Computed values

1. Si(110):H (1 H per top Si), etch step (*Si)(*SiH)SiH2 + H(g) → (*SiH)SiH3 + *Si• (H• breaking the Si-Si back bond; once the site has reacted with 1 H2), 1.25 nm² surface cell: r2SCAN+rVV10 (remark: its k-points omit Γ, so the gap may be too wide) calculated energy gap Eg of the thin slab with its surface states prior to the reaction 2.07 eV, calculated thin-slab energy gap with the products still on the surface, taking surface states into account 1.15 eV